First-principles data

We ran DFT (PBEsol) on the band of the Si-O stretch of OH bonded to Si (mixed with the bend of OH bonded to Si; motion of the slab's own bonds; the higher in wavenumber of 2 such; one mode per cell) at the reacting site before the step O-H* + Si(nPr)(OMe)3 → O-Si(OMe)3* + C3H8 on amorphous SiO2 with 4.1 OH per nm² (1.5 nm² cell) (remark: not checked against measurements; one small patch, and a learned potential made the glass; rough, from few k-points) and found that its infrared intensity per cell, sum of the two in-plane polarizations is 41 km/mol.

When the band of the bend of OH bonded to two Hf (the highest in wavenumber of 4 such; 2 modes per cell) at the reacting site after the step (O)2HfCl2* + H2O → (O)2HfCl(OH)* + HCl (earlier: HfCl4 binds at O-H and loses Cl as HCl, then the grafted group loses Cl as HCl to another O-H) on hydroxylated m-HfO<sub>2</sub>(-111) (2.3 terminal OH and 2.3 μ-OH per nm²) (simulation cell of 1.3 nm²) is calculated with r2SCAN+rVV10 (remark: not checked against measurements; the product may have lower forms), the IR intensity per cell from the dynamic dipole normal to the surface is 1.8 km/mol.

When the band of the rock of CH3 bonded to Si (the lower in wavenumber of 2 such; 3 modes per cell) at the reacting site after the step SiMe3* → SiMe2* + Me* (earlier: SiMe3(NMe2) dissociates at its bond to NMe2) on bare Ru(0001) surface (simulation cell of 1.0 nm²) is calculated with r2SCAN+rVV10 (remark: not checked against measurements; the product may have lower forms), the IR intensity per cell from the dynamic dipole normal to the surface is 10 km/mol.

When the band of the bend of NH bonded to two Si (the highest in wavenumber of 3 such; one mode per cell) at the reacting site after the step N-H* + HfBr4 → N-HfBr3* + HBr on NH<sub>2</sub>/NH-terminated β-Si<sub>3</sub>N<sub>4</sub>(0001) (6.0 NH<sub>2</sub> nm⁻², 6.0 NH nm⁻²) (simulation cell of 1.5 nm²) is calculated with DFT (PBEsol) (remark: not checked against measurements; the product may have lower forms), the IR intensity per cell from the dynamic dipole normal to the surface is 0.2 km/mol.

When the band of the bend of OH bonded to Hf and two La (the 3rd highest in wavenumber of 4 such; one mode per cell) at the reacting site before the step O-HfCl3* + H2O → O-HfCl2(OH)* + HCl (earlier: HfCl4 binds at O-H and loses Cl as HCl) on hydroxylated hexagonal La2O3(0001), with 10.0 OH per nm² (1.2 nm² cell) is calculated with DFT (PBEsol) (remark: not checked against measurements; one of several forms of this termination; less sure, as it couples to atoms that were held), the IR intensity per cell from the dynamic dipole normal to the surface is 2.9 km/mol.

When the band of the O-H stretch of OH bonded to Si (one mode per cell) at the reacting site after the step O-H* + O-MoO2Cl* → (O)2MoO2* + HCl (earlier: MoO2Cl2 binds at O-H and loses Cl as HCl) on Si(100)-(2×1), with one OH and one H on each dimer, and every OH on the same side of the row (1.2 nm² cell) is calculated with r2SCAN+rVV10 (remark: not checked against measurements; the product may have lower forms), the IR intensity per cell from the dynamic dipole normal to the surface is 27 km/mol.

We ran DFT (PBEsol) on the band of the Al-O stretch of OH bonded to Al and Mo (one mode per cell) at the reacting site after the step O-H* + MoO2Cl2 → O-MoO2Cl* + HCl on saturated AlN(10-10) with one Al–OH bond per topmost Al and one N–H bond per topmost N (simulation cell of 0.9 nm²) (remark: not checked against measurements; the product may have lower forms) and found that its IR intensity per cell from the dynamic dipole normal to the surface is 18 km/mol.

We ran DFT (PBEsol) on the band of the symmetric Al-Mo stretch of Mo bonded to four Al and four Cl (mixed with the motion of the slab's own bonds; Al-Cl stretch of Cl bonded to Al and Mo; one mode per cell) at the reacting site before the step MoCl4* → MoCl3* + Cl* (earlier: MoCl5 dissociates at its bond to Cl) on bare Al(111) surface (simulation cell of 1.1 nm²) (remark: not checked against measurements) and found that its IR intensity per cell from the dynamic dipole normal to the surface is 0.1 km/mol.

When the band of the rock of CH3 bonded to Al (mixed with the Al-C stretch of CH3 bonded to Al; 2 modes per cell) at the reacting site before the step Cl* + AlMe2* → AlMe2Cl (earlier: AlMe2Cl monomer dissociates at its bond to Cl) on bare Rh(111) (1.0 nm² cell) is calculated with r2SCAN+rVV10 (remark: not checked against measurements), the IR intensity per cell from the dynamic dipole normal to the surface is 1.0 km/mol.

When the band of the wag of H bonded to Mo and Si (one mode per cell) at the reacting site after the step SiH4 → SiH3* + H* on bare Mo(110) surface (simulation cell of 1.1 nm²) is calculated with rev-vdW-DF2 (remark: not checked against measurements; the product may have lower forms), the IR intensity per cell from the dynamic dipole normal to the surface is 0.0 km/mol.

When the band of the symmetric Si-C stretch of CH3 bonded to Si (one mode per cell) at the reacting site after the step O-H* + SiMe3(NMe2) → O-SiMe3* + HNMe2 on TiN(111) with a full layer of O where the next N would be and H on 1/3 of those O (simulation cell of 0.9 nm²) is calculated with r2SCAN+rVV10 (remark: not checked against measurements; an idealized termination; the product may have lower forms), the IR intensity per cell from the dynamic dipole normal to the surface is 2.4 km/mol.

We ran r2SCAN+rVV10 on the band of the antisymmetric Ga-O stretch of O bonded to three Ga and Zn (mixed with the Zn-O stretch of O bonded to three Ga and Zn; one mode per cell) at the reacting site before the step O-GaMe2* + H2O → O-GaMe(OH)* + CH4 (earlier: GaMe3 binds at O-H and loses Me as CH4) on amorphous InGaZnO<sub>4</sub> with 6.9 OH/nm² (simulation cell of 1.2 nm²) (remark: not checked against measurements; one small patch, and a learned potential made the glass; less sure, as it couples to atoms that were held) and found that its IR intensity per cell from the dynamic dipole normal to the surface is 0.1 km/mol.

When the band of the bend of OH bonded to two Al (the highest in wavenumber of 4 such; one mode per cell) at the reacting site after the step O-H* + HfCl4 → O-HfCl3* + HCl on amorphous Al<sub>2</sub>O<sub>3</sub> with 7.2 OH/nm² (simulation cell of 1.1 nm²) is calculated with r2SCAN+rVV10 (remark: not checked against measurements; one small patch, and a learned potential made the glass; other bonds also changed, which the equation doesn't show; the product may have lower forms), the IR intensity per cell from the dynamic dipole normal to the surface is 5.3 km/mol.

We ran DFT (PBEsol) on the band of the wag of SiH2 bonded to two Si (mixed with the twist of SiH2 bonded to two Si; rock of SiH3 bonded to Si; one mode per cell) at the reacting site after the step Si2H6(g) → Si2H5* + H* (at the two atoms of one dimer (bare Si and bare Si)) on clean Si<sub>0.5</sub>Ge<sub>0.5</sub>(001)(2×1) (simulation cell of 2.5 nm²) (remark: not checked against measurements; the product may have lower forms; rough, from few k-points) and found that its infrared intensity per cell, sum of the two in-plane polarizations is 140 km/mol.

We ran DFT (PBEsol) on the band of the Ge-Cl stretch of Cl bonded to Ge (one mode per cell) at the reacting site before the step MoO2Cl* → MoO2* + Cl* (earlier: MoO2Cl2 dissociates at its bond to Cl) on bare Ge(100), with buckled dimers (p(2×2)) (1.3 nm² cell) (remark: not checked against measurements; rough, from few k-points) and found that its infrared intensity per cell, sum of the two in-plane polarizations is 16 km/mol.

We ran r2SCAN+rVV10 on the band of the rock of CH2 bonded to two C (mixed with the twist of CH2 bonded to C and Ir; bend of CH bonded to two C and Ru; the higher in wavenumber of 2 such; one mode per cell) at the reacting site after the step Ru(EtCp)2 → C14H17Ru* + H* (Ru(EtCp)2 dissociates at a C-H bond of an ethyl's CH3) on Ir(111), with a quarter layer of O in fcc hollows (2×2) (1.0 nm² cell) (remark: not checked against measurements; the product may have lower forms) and found that its IR intensity per cell from the dynamic dipole normal to the surface is 0.6 km/mol.

When the band of the antisymmetric deformation of GeH3 bonded to Si (4 modes per cell) at the reacting site after the step Ge2H6(g) → GeH3* + GeH3* (at the two atoms of one dimer (bare Si and bare Si)) on otherwise H-covered Si0.25Ge0.75(001)-2×1 (2.5 nm² cell) is calculated with DFT (PBEsol) (remark: not checked against measurements; the product may have lower forms), the IR intensity per cell from the dynamic dipole normal to the surface is 2.0 km/mol.